Calculated properties

Formula & Space group & Case & Theory & Remark & Result \\
\hline
Cs & Im-3m & r2SCAN structure & DFT (r2SCAN) & - & average Fermi velocity 6.34 ×10⁵ m/s \\
amorphous HfO$_2$ with 6.7 OH per 100 Å² of surface & - & tetrakis(dimethylamido)hafnium adsorbed on a full inhibitor layer of bis(dimethylamino)dimethylsilane (bound by SiMe2(NMe2)2 + H* → SiC4H12N* + C2H7N; 1.7 per nm²), less one molecule per cell,, 1.19 nm² supercell & transition-state theory on ωB97M-V//r²SCAN+rVV10 & not checked against measurements; one patch of a glass that a learned potential made; with estimated vibrations & Arrhenius activation energy E$_a$,des for desorption of the intact molecule, T = 250 °C 1.38 eV; common logarithm of k$_{des}$ in s⁻¹ for the molecularly adsorbed species leaving intact at 150 °C 2.7; common logarithm of k$_{des}$ in s⁻¹ for the molecularly adsorbed species leaving intact at 250 °C 5.8; common logarithm of k$_{des}$ in s⁻¹ for the molecularly adsorbed species leaving intact at 350 °C 7.9 \\
the gas-phase reaction TaCl4(OSiH3) → TaCl4 + OSiH3 & - & - & a collision-limit estimate on r²SCAN-D4//PBE0-D3(BJ) & not checked against measurements & log10 k$_∞$ (s⁻¹), upper bound, 200 °C -29.8; log10 k$_∞$ (s⁻¹), upper bound, 300 °C -21.3; log10 k$_∞$ (s⁻¹), upper bound, 400 °C -15.3 \\
an O vacancy holding one H in amorphous In-Zn oxide (In:Zn = 1:3) & - & charge 0, with H bonded to Zn at 1.62 Å, In at 1.98 Å, and 2.52 Å from the nearest O & DFT (r2SCAN) & a learned potential made the glass & q$_{Bader}$(H) -0.45 e \\
shorted capacitor of wurtzite Al0.67Sc0.33N (0001) on Pt(111) and under Al(111) & - & 8 cation planes thick, ordered alloy with zigzag chains of the rarer cation, fcc Pt and fcc Al strained to fit the film, abrupt single-domain model, polarized toward the top interface & HSE06 band edges on the r²SCAN+rVV10 line-up & this method missed its lab check & φ$_{Bn}$ at the interface where P points from the electrode into the film 2.07 eV; n-type SBH (polarization into the interface) 1.36 eV; hole barrier Φ$_h$ at the interface with negative bound polarization charge 1.95 eV; hole SBH at the interface on the head side of the polarization vector 2.66 eV \\
[Sn(C$_2$O$_4$)(H$_2$O)$_2$] (solvent: water) & - & distorted seesaw, singlet, ligand bound by 2 carboxyl O; ligand, in any protonation state: oxalate & ωB97M-V/SMD//B3LYP-D4 with no outer waters & - & HOMO eigenvalue -10.072 eV; LUMO level (possibly a diffuse orbital) 0.564 eV; continuum solvation free energy ΔG$_{solv}$ -191.6 kJ mol⁻¹; dipole moment 15.83 D \\
clean Si0.5Ge0.5(001)-2×1 & - & band of the bend of SiH bonded to two Cl and Si (the lower in wavenumber of 2 such; one mode per cell) at the reacting site after the step SiH2Cl2(g) → SiHCl2* + H* (at the two atoms of one dimer (bare Si and bare Si)), cell area 2.5 nm² & DFT (PBEsol) & not checked against measurements; the product may have lower forms; rough, from few k-points & IR intensity per cell summed over both in-plane directions 70 km/mol \\
amorphous multicomponent oxide with In, Ga and Zn cations in a mole ratio of 2:1:2 & - & O atom (of a hydroxyl; neighbours In at 2.12 Å (which has 6 O), Zn at 2.15 Å (5 O), In at 2.34 Å (6 O); H at 1.005 Å; 1.0 Å from the defect) at interstitial H (charge +1; as a hydroxyl; nearest metals In at 2.5 Å, In at 2.7 Å, In at 2.8 Å, Zn at 2.8 Å and In at 2.9 Å) & r²SCAN with a full core hole & such values missed their lab check; a learned potential made the glass; includes a lasting rearrangement of the glass & defect-induced shift of the same atom's O K-edge onset 1.60 eV; shift of the intensity-weighted mean energy of the O K-edge absorption vs. the same atom with the defect absent 1.45 eV \\
the reaction SiI3OH* → SiI3* + OH* on Si-terminated tetragonal MoSi2(112) & - & - & RPBE//rev-vdW-DF2 & only an estimate, as no saddle converged; further bonds break past the saddle; the reactant is unbound in this method, so this means little & energy barrier for the surface reaction from the adsorbed initial state 0.16 eV \\
Y- and Nb-codoped o-HfO$_2$ (Pca2₁), Y at 3.12% and Nb at 3.12% of the cation sublattice & - & cell and ions relaxed to zero stress, single Hf$_{30}$YNbO$_{64}$ SQS cell, single-domain state, 1 along the long axis, 3 along P measured from the fluorite phase & DFT (PBEsol) & not checked against measurements & piezo coefficient d33 -2.0 pm/V; piezo coefficient d31 -3.0 pm/V; piezo coefficient d32 -1.9 pm/V; piezo coefficient d15 -2.6 pm/V; piezo coefficient d24 7.9 pm/V; film piezoelectric modulus d33,f under substrate clamping, along c -3.55 pm/V \\
TiCp2Me2 adsorbed on α-cristobalite SiO2(101) with 4.9 single silanols per nm² & - & not dissociated, surface concentration 0.61E14 cm-2 & HSE06-D3//r²SCAN+rVV10 & the same calculation in r2SCAN+rVV10 missed its lab check & E$_{ad}$ (negative values indicate attraction to the surface) -0.90 eV \\
reaction Rh(Me-amd)(CO)2* + O* → Rh(CH3NC(CH3)NCH2)(CO)2* + OH* on Rh(111) & - & Me-amd: N,N'-dimethylacetamidinate & rev-vdW-DF2 & - & breaking C-H bond distance at the TS 1.39 angstrom; TS H···O distance (bond formation) 1.21 angstrom; magnitude of the imaginary vibrational wavenumber at the saddle point, slab kept rigid 1399 cm^-1; Q$_{ads}$^TS (Bader, net) -0.92 e; zero-point energy contribution to the forward activation barrier -0.15 eV \\
silicon substituted for hafnium at the head-to-tail 90° domain wall on the (011) plane of Hf$_{0.5}$Zr$_{0.5}$O$_2$ (space group Pca2_1) & - & a twin that exchanges b and c, by the operation (a,c,b), cations ordered in planes that alternate along a, charge 0, defect at (0, 0, 0) of the non-polar parent's cell, one defect per 75 Å² of wall & LDA on r²SCAN+rVV10 geometries & not checked against measurements; the wall slides freely from some places; the wall is held partway through a step, so it depends on the defects' spacing & defect–wall interaction energy, with attraction counted as positive 0.375 eV \\
Nb & - & substitutional Ru (Ru$_\text{Nb}$) & DFT (r2SCAN) & the same calculation in PBEsol missed its lab check & V$_{rel}$ -5.7 Å³; formation energy sensitivity to equibiaxial tensile strain in the (110) plane, ∂E$_{form}$/∂ε 29 meV/%; formation energy change per unit tensile strain under [100] uniaxial stress 19 meV/% \\
Os & P6$_3$/mmc & O diffusing interstitially, at the highest-energy saddle point for 3D diffusion, O coordinated by 4 Os & DFT (r2SCAN) & rough, from a coarse k-mesh & V$_{rel}$ 11.5 Å³ \\
reaction Ti(CH3CH(CH3)O)(CH3C(CH3)O)* → Ti(CH3CH(CH3)O)* + CH3C(CH3)O* on Si-terminated C49-TiSi2(021) (axes a < c < b) & - & - & harmonic transition-state theory on RPBE//rev-vdW-DF2 & the surface itself rearranges & log10(k$_1$/s⁻¹), forward step, T = 200 °C 2.7; log10(k$_1$/s⁻¹), forward step, T = 300 °C 4.5; log10(k$_1$/s⁻¹), forward step, T = 400 °C 5.7; lg(k$_{rev}$/s⁻¹) at 300 °C, site-normalised, unit coverages 7.8 \\
PtSi & Pnma & randomly located oxygen interstitial defects (O_i), defect-to-lattice-site ratio 3.0:100 & r²SCAN on PBEsol geometries & the perfect host distorts too; many defects may have changed form on relaxing & approximate percentage of the projected density of states at E$_F$ on Si atoms 21 %; approximate percentage of the projected density of states at E$_F$ on Pt atoms 78 %; approximate percentage of the projected density of states at E$_F$ on O atoms 1 % \\
clean (0001) surface of ruthenium & - & reaction Ti(NMe2)4 → C8H23N4Ti* + H* (by C-H scission; Ti(NMe2)4 = tetrakis(dimethylamido)titanium) at a full inhibitor layer of acetylacetone (enol) (bound by Hacac → C5H7O2* + ½ H2; 2.5 per nm²), less one molecule per cell,, 1.57 nm² supercell & r²SCAN+rVV10 & not checked against measurements & saddle-point energy relative to the isolated reactants -0.47 eV; activation barrier from the adsorbed state 0.52 eV; inhibitor-induced shift in transition-state energy (inhibited minus uninhibited surface, each at its best site) 2.87 eV; ΔE, separated reactants → adsorbed products -1.07 eV \\
an intermediate of the gas-phase ligand exchange TiBr4 + BH3 → TiHBr3 + BH2Br & - & singlet, with both the old and the new bonds & ωB97M-V//ωB97X-D3(BJ) & not checked against measurements & enthalpy minus the summed enthalpies of the isolated reactants, all at 298 K -59.0 kJ mol⁻¹ \\
Mg-substituted ZnO in the layered hexagonal phase, kept flat, with Mg at 33.3% cation-site occupancy & - & lattice-matched in plane to wurtzite (0001), biaxially strained by -3%, one SQS supercell (Zn$_{32}$Mg$_{16}$O$_{48}$) & HSE06 on r²SCAN+rVV10 geometries & not checked against measurements & energy relative to the wurtzite film 361.0 meV per formula unit \\
regular Si-O bond near the interface of Al2O3 on Si(001) & - & 0.0 Å into the Si from interface 1, the upper (001) face of Si against Al2O3, total charge 0, reaction: Si-O + H2 → Si-H + H-O & DFT (r2SCAN) & one path at one site in one model; not checked against measurements & E$_{TS}$ − E$_{IS}$ 2.37 eV; activation energy of the reverse reaction 0.53 eV; reaction energy ΔE$_r$ (E$_{FS}$ − E$_{IS}$) 1.85 eV \\
Si-site Mn at the Σ11 symmetric tilt grain boundary with (113) boundary plane and [1$\bar{1}$0] tilt axis in fluorite CoSi$_2$ & - & most energetically favourable site, 1 impurity atom per 0.94 nm² & DFT (r2SCAN) & - & nearest Co neighbor distance of the Mn solute 2.47 angstrom; nearest Si neighbor distance of the Mn solute 2.50 angstrom; Hirshfeld magnetic moment of the Mn solute 3.63 Bohr magnetons; Mn solute Voronoi volume 14.6 Å³ \\
amorphous gallium zinc oxide with an atomic Ga:Zn ratio of 2:1 & - & O atom (neighbours Ga at 1.84 Å (which has 3 O), Zn at 1.92 Å (4 O), Ga at 2.18 Å (5 O); 2.02 Å from the defect) at an O vacancy holding one H (charge 0; as H on metal; the missing O was bonded to 2 Ga and 1 Zn; nearest metals Zn at 1.8 Å, Ga at 1.8 Å, Ga at 2.4 Å, Ga at 3.0 Å and Ga at 3.3 Å) & DFT (r2SCAN) & a learned potential made the glass; this form is never the stable one in HSE06 & N$_s$↑ − N$_s$↓ in the atom's PAW sphere 0.008 electrons; p-orbital spin population in the atom's PAW sphere 0.116 electrons \\
the gas-phase dissociative electron attachment e⁻ + SnMe2F2 → SnMeF2⁻ + CH3 & - & - & CCSD(T)//ωB97X-D3(BJ) & not checked against measurements & thermochemical threshold at 0 K 0.09 eV \\